DFT results

otherwise clean Si0.5Ge0.5(001)-2×1, strained to the lattice of Si (−2.0%), reaction AlCl2* → AlCl* + Cl* (decomposition of an adsorbed fragment; the group's Cl moves to a surface Si atom that is two bonds from its site, and its Al atom bonds to a surface Si atom that is bonded to its site) at the two atoms of one dimer (Si-AlCl2 and Si-Cl), 2.36 nm² cell / r²SCAN+rVV10 (remark: one random arrangement of the alloy; the surface rearranged as it relaxed) / bond distance of the new Cl-Si bond in the product state: 2.12 Å / Al-Si distance in the product between the atoms that were meant to bond: 3.02 Å